Cu3In (P-3m1) | PBEsol | average volume per atom 14.4 Å³ per atom
Cd2AsF (R3m), P = 2 GPa | LDA (remark: doubtful: it relaxed to a cell whose proportions differ from the given one's by over 8%) | average volume per atom 16.3 Å³ per atom
RuCo2Ni (P4/mmm) | MACE-MPA-0 (machine-learned potential) | average volume per atom 11.8 Å³ per atom
HgRuP2 (R3m) | r2SCAN | average volume per atom 20.7 Å³ per atom